DFT results

formula	case	method	remark	FS energy referenced to the separated reactants, neutral dangling bond and gas-phase H2S [eV]
unsaturated bond on a Si atom bonded to three other Si atoms, close to the interface of HfSiO4 on Si(001)	0.6 Å into the Si from interface 1, the upper (001) face of Si against HfSiO4, total charge 0, reaction: Si• + H2S → Si-SH + H	LC-ωPBE	one path at one site in one model; the released atom ends up bonded, not free; an end point may not be fully relaxed; not checked against measurements	1.01